DFT results

Compound  Space group  Method  Decomposition energy ΔEd (compound minus competing phases) [meV per atom]
BiMnF6  P-1  r2SCAN+U+rVV10  32
Rb4Ti2NH2OF15  P1  r²SCAN  19
Tl4SnS4  C2/m  r2SCAN+rVV10  -20
ZrMo2O5  P1  r²SCAN  109